Calculated properties

formula & system & method & remark & result \\
\hline
α-cristobalite SiO2(101) with 4.9 single silanols per nm² & reaction O-H* + SbCl3 → O-SbCl2* + HCl (first ligand exchange), 1.63 nm² cell & ωB97M-V//r²SCAN+rVV10 with a CCSD(T) cluster correction & not checked against measurements & adsorption energy before reaction (negative if bound) -0.67 eV; reaction energy (from the separated reactants to the separated products) 0.09 eV; reaction energy (from the separated reactants to the adsorbed products, before desorption) -0.23 eV; desorption energy of the gaseous product 0.32 eV \\
(110) surface of CuCl & ligand transfer Cl* + Hacnac → acnac* + HCl (acnac = 4-iminopent-2-en-2-olate), which hands acnac to a top Cu atom (originally bonded to 3 Cl), cell area 1.60 nm² & rev-vdW-DF2//r²SCAN+rVV10 & not checked against measurements; other bonds change too; the whole slab distorted, so it may not be the real surface & adsorption energy before reaction (negative if bound) -0.96 eV \\